With r2SCAN+U+rVV10 shifted to the HSE06 gap, we obtain for MnGeO$_2$Br [P2$_1$/m, no. 11] a direct absorption coefficient at 589 nm of 25 per μm.

With r2SCAN+rVV10 shifted to the HSE06 gap, we obtain for NaPSe$_4$ [Ama2, no. 40] a direct absorption coefficient at 589 nm of 31 per μm.

With r2SCAN+U shifted to the HSE06 gap, we obtain for GdV$_2$O$_4$ [C2, no. 5] a direct absorption coefficient at 589 nm of 16 per μm.

With r2SCAN shifted to the HSE06 gap, we obtain for Ta(PO4)2 [Pnma] a direct absorption coefficient at 589 nm of 5.3 per μm.

With r2SCAN+rVV10 shifted to the HSE06 gap, we obtain for RbNpS$_2$ [R-3m, no. 166] a direct absorption coefficient at 589 nm of 17 per μm.

Calculations on Rb$_2$TeSe$_2$ [Cmc2$_1$, no. 36] with r2SCAN+rVV10 shifted to the HSE06 gap yield a direct absorption coefficient at 589 nm of 12 per μm.

With r2SCAN+U shifted to the HSE06 gap, we obtain for CaWSbO$_6$ [C2/c, no. 15] a direct absorption coefficient at 589 nm of 4.0 per μm.

Calculations on Ba$_3$MgRhO$_6$ [R-3c, no. 167] with r2SCAN shifted to the HSE06 gap yield a direct absorption coefficient at 589 nm of 25 per μm.

Calculations on Sr2Ag2F7 [C2/m] with r2SCAN shifted to the HSE06 gap yield a direct absorption coefficient at 589 nm of 11 per μm and an ideal solar conversion efficiency of a 0.5 micron thick PV cell without phonon-assisted absorption of 19.3 %.

Calculations on C$_{18}$H$_{12}$N$_2$O$_2$ [P-1, no. 2] with r2SCAN+rVV10 shifted to the HSE06 gap yield a direct absorption coefficient at 589 nm of 13 per μm.

With r2SCAN+U shifted to the HSE06 gap, we obtain for Li$_3$Cr$_4$O$_8$ [R-3m, no. 166] a direct absorption coefficient at 589 nm of 6.3 per μm.

With r2SCAN shifted to the HSE06 gap, we obtain for CaAgF$_6$ [C2/m, no. 12] a direct absorption coefficient at 589 nm of 3.9 per μm.

Calculations on KIr(PO$_4$)$_2$ [C2/m, no. 12] with r2SCAN shifted to the HSE06 gap yield a direct absorption coefficient at 589 nm of 39 per μm.

Calculations on AmSi2O2N2 [P1] with r2SCAN shifted to the HSE06 gap yield a direct absorption coefficient at 589 nm of 4.5 per μm.

Calculations on SrMnPtO$_6$ [P312, no. 149] with r2SCAN shifted to the HSE06 gap yield a direct absorption coefficient at 589 nm of 37 per μm.

With r2SCAN+rVV10 shifted to the HSE06 gap, we obtain for CsAg2SnCl8 [P-1] a direct absorption coefficient at 589 nm of 5.7 per μm.

With r2SCAN shifted to the HSE06 gap, we obtain for Na3Pb2NbS6 [C2/m] a direct absorption coefficient at 589 nm of 27 per μm.

Calculations on AgSeCl$_4$ [C2/c, no. 15] with r2SCAN+rVV10 shifted to the HSE06 gap yield a direct absorption coefficient at 589 nm of 29 per μm.

With r2SCAN+U shifted to the HSE06 gap, we obtain for RaGdFe$_2$O$_5$ [P4/mmm, no. 123] a direct absorption coefficient at 589 nm of 24 per μm.

With r2SCAN shifted to the HSE06 gap, we obtain for K$_3$LiCu$_2$F$_9$ [P-3m1, no. 164] a direct absorption coefficient at 589 nm of 12 per μm and an ideal solar conversion efficiency of a 0.5 micron thick PV cell without phonon-assisted absorption of 18.4 %.

With r2SCAN shifted to the HSE06 gap, we obtain for Na$_2$Li$_2$IrO$_4$ [C2/m, no. 12] a direct absorption coefficient at 589 nm of 26 per μm.

Calculations on Li5Ni3Sn2O10 [P-1] with r2SCAN+U shifted to the HSE06 gap yield a direct absorption coefficient at 589 nm of 26 per μm.

With r2SCAN+rVV10 shifted to the HSE06 gap, we obtain for KNa2CeCl8 [P2/m] a direct absorption coefficient at 589 nm of 25 per μm.

Calculations on NdCdCr$_2$O$_8$ [I-4m2, no. 119] with r2SCAN+U shifted to the HSE06 gap (remark: 4f levels left out) yield a direct absorption coefficient at 589 nm of 36 per μm.

With r2SCAN+rVV10 shifted to the HSE06 gap, we obtain for Ag3NbCl8 [C222] a direct absorption coefficient at 589 nm of 7.8 per μm.

Calculations on Li2Ni3RhO8 [C2/m] with r2SCAN+U shifted to the HSE06 gap yield a direct absorption coefficient at 589 nm of 15 per μm and an ideal solar conversion efficiency of a 0.5 micron thick PV cell without phonon-assisted absorption of 32.8 %.

Calculations on Tc2ZnSr6O12 [#12] with r2SCAN shifted to the HSE06 gap yield a direct absorption coefficient at 589 nm of 38 per μm.

With r2SCAN+rVV10 shifted to the HSE06 gap, we obtain for Cs2K2HgBi2 [R-3m] a direct absorption coefficient at 589 nm of 18 per μm.

With r2SCAN shifted to the HSE06 gap, we obtain for LiNpSe$_2$ [R-3m, no. 166] a direct absorption coefficient at 589 nm of 20 per μm.

Calculations on Ba4YRu3O12 [Cm] with r2SCAN shifted to the HSE06 gap yield a direct absorption coefficient at 589 nm of 12 per μm.

With r2SCAN shifted to the HSE06 gap, we obtain for LiRa3IrO6 [C2/c] a direct absorption coefficient at 589 nm of 19 per μm.

With r2SCAN+rVV10 shifted to the HSE06 gap, we obtain for Cs4PtP2 [R-3m] a direct absorption coefficient at 589 nm of 46 per μm.